{"formula": "RhNi3Hf4", "sg": "Pmm2, No. 25", "xc": "r²SCAN", "plasma frequency [eV]": 3.47, "rms Fermi velocity ⟨v_F²⟩^(1/2) [×10⁵ m/s]": 3.38, "ρ0 × λ [×10⁻¹⁶ Ω m²]": 14.8, "ωp,min [eV]": 3.34, "maximum plasma frequency [eV]": 3.56, "resistivity–mean free path product along the best axis [×10⁻¹⁶ Ω m²]": 14.4}
{"formula": "Nd2Fe2Si2C", "sg": "C2/m", "xc": "r²SCAN", "plasma frequency [eV]": 1.26, "rms Fermi velocity ⟨v_F²⟩^(1/2) [×10⁵ m/s]": 1.96, "ρ0 × λ [×10⁻¹⁶ Ω m²]": 68.6, "ωp,min [eV]": 1.11, "maximum plasma frequency [eV]": 1.36, "resistivity–mean free path product along the best axis [×10⁻¹⁶ Ω m²]": 60.9}
{"formula": "ZnRhY3", "sg": "Fmmm, No. 69", "xc": "r²SCAN", "plasma frequency [eV]": 2.42, "rms Fermi velocity ⟨v_F²⟩^(1/2) [×10⁵ m/s]": 3.30, "ρ0 × λ [×10⁻¹⁶ Ω m²]": 29.2, "ωp,min [eV]": 2.10, "maximum plasma frequency [eV]": 2.94, "resistivity–mean free path product along the best axis [×10⁻¹⁶ Ω m²]": 19.9}
{"formula": "In6MgCa2", "sg": "P-3m1, No. 164", "xc": "r²SCAN", "plasma frequency [eV]": 4.88, "rms Fermi velocity ⟨v_F²⟩^(1/2) [×10⁵ m/s]": 8.26, "ρ0 × λ [×10⁻¹⁶ Ω m²]": 17.8, "ωp,min [eV]": 3.65, "maximum plasma frequency [eV]": 5.40, "resistivity–mean free path product along the best axis [×10⁻¹⁶ Ω m²]": 15.3}
{"formula": "AgBa6P2", "sg": "P-31m, No. 162", "xc": "r²SCAN+rVV10", "plasma frequency [eV]": 1.23, "rms Fermi velocity ⟨v_F²⟩^(1/2) [×10⁵ m/s]": 2.20, "ρ0 × λ [×10⁻¹⁶ Ω m²]": 76.9, "ωp,min [eV]": 1.21, "maximum plasma frequency [eV]": 1.24, "resistivity–mean free path product along the best axis [×10⁻¹⁶ Ω m²]": 73.5}
{"formula": "AlRh4La2Si3", "sg": "P-4m2, No. 115", "xc": "r²SCAN", "plasma frequency [eV]": 3.78, "rms Fermi velocity ⟨v_F²⟩^(1/2) [×10⁵ m/s]": 3.76, "ρ0 × λ [×10⁻¹⁶ Ω m²]": 14.2, "ωp,min [eV]": 2.32, "maximum plasma frequency [eV]": 4.32, "resistivity–mean free path product along the best axis [×10⁻¹⁶ Ω m²]": 11.0}
{"formula": "GaNi5", "sg": "C2/m, No. 12", "xc": "r²SCAN", "plasma frequency [eV]": 5.21, "rms Fermi velocity ⟨v_F²⟩^(1/2) [×10⁵ m/s]": 3.60, "ρ0 × λ [×10⁻¹⁶ Ω m²]": 8.42, "ωp,min [eV]": 4.91, "maximum plasma frequency [eV]": 5.49, "resistivity–mean free path product along the best axis [×10⁻¹⁶ Ω m²]": 7.84}
{"formula": "AlInPt2", "sg": "P63/mmc, No. 194", "xc": "r²SCAN", "plasma frequency [eV]": 5.79, "rms Fermi velocity ⟨v_F²⟩^(1/2) [×10⁵ m/s]": 9.27, "ρ0 × λ [×10⁻¹⁶ Ω m²]": 14.4, "ωp,min [eV]": 4.88, "maximum plasma frequency [eV]": 6.20, "resistivity–mean free path product along the best axis [×10⁻¹⁶ Ω m²]": 12.9}
{"formula": "Al4GaY5", "sg": "P4/mmm, No. 123", "xc": "r²SCAN", "plasma frequency [eV]": 3.58, "rms Fermi velocity ⟨v_F²⟩^(1/2) [×10⁵ m/s]": 5.76, "ρ0 × λ [×10⁻¹⁶ Ω m²]": 23.8, "ωp,min [eV]": 3.14, "maximum plasma frequency [eV]": 3.78, "resistivity–mean free path product along the best axis [×10⁻¹⁶ Ω m²]": 21.7}
{"formula": "La5GeS4", "sg": "I4/m", "xc": "r²SCAN+rVV10", "plasma frequency [eV]": 4.21, "rms Fermi velocity ⟨v_F²⟩^(1/2) [×10⁵ m/s]": 6.55, "ρ0 × λ [×10⁻¹⁶ Ω m²]": 18.6, "ωp,min [eV]": 4.03, "maximum plasma frequency [eV]": 4.56, "resistivity–mean free path product along the best axis [×10⁻¹⁶ Ω m²]": 16.0}
{"formula": "Rh4TiHf2As4", "sg": "Pm, No. 6", "xc": "r²SCAN", "plasma frequency [eV]": 1.89, "rms Fermi velocity ⟨v_F²⟩^(1/2) [×10⁵ m/s]": 1.78, "ρ0 × λ [×10⁻¹⁶ Ω m²]": 27.6, "ωp,min [eV]": 1.34, "maximum plasma frequency [eV]": 2.47, "resistivity–mean free path product along the best axis [×10⁻¹⁶ Ω m²]": 18.2}
{"formula": "Au3Pd2La", "sg": "Imm2, No. 44", "xc": "r²SCAN", "plasma frequency [eV]": 2.78, "rms Fermi velocity ⟨v_F²⟩^(1/2) [×10⁵ m/s]": 5.82, "ρ0 × λ [×10⁻¹⁶ Ω m²]": 39.1, "ωp,min [eV]": 2.39, "maximum plasma frequency [eV]": 3.16, "resistivity–mean free path product along the best axis [×10⁻¹⁶ Ω m²]": 31.7}
{"formula": "Ga3RhZr3", "sg": "Cmcm, No. 63", "xc": "r²SCAN", "plasma frequency [eV]": 3.44, "rms Fermi velocity ⟨v_F²⟩^(1/2) [×10⁵ m/s]": 3.23, "ρ0 × λ [×10⁻¹⁶ Ω m²]": 15.3, "ωp,min [eV]": 2.66, "maximum plasma frequency [eV]": 4.37, "resistivity–mean free path product along the best axis [×10⁻¹⁶ Ω m²]": 9.84}
{"formula": "Ag5BiSe5", "sg": "C2/m", "xc": "r²SCAN", "plasma frequency [eV]": 3.16, "rms Fermi velocity ⟨v_F²⟩^(1/2) [×10⁵ m/s]": 4.89, "ρ0 × λ [×10⁻¹⁶ Ω m²]": 25.2, "ωp,min [eV]": 2.50, "maximum plasma frequency [eV]": 3.88, "resistivity–mean free path product along the best axis [×10⁻¹⁶ Ω m²]": 16.4}
{"formula": "In5Ir2Hf4", "sg": "P2/m, No. 10", "xc": "r²SCAN", "plasma frequency [eV]": 3.64, "rms Fermi velocity ⟨v_F²⟩^(1/2) [×10⁵ m/s]": 5.53, "ρ0 × λ [×10⁻¹⁶ Ω m²]": 21.8, "ωp,min [eV]": 2.21, "maximum plasma frequency [eV]": 4.79, "resistivity–mean free path product along the best axis [×10⁻¹⁶ Ω m²]": 13.0}
{"formula": "Ga3Mo2Hf4C3", "sg": "C2/c, No. 15", "xc": "r²SCAN", "plasma frequency [eV]": 2.53, "rms Fermi velocity ⟨v_F²⟩^(1/2) [×10⁵ m/s]": 3.73, "ρ0 × λ [×10⁻¹⁶ Ω m²]": 30.4, "ωp,min [eV]": 1.82, "maximum plasma frequency [eV]": 3.10, "resistivity–mean free path product along the best axis [×10⁻¹⁶ Ω m²]": 21.2}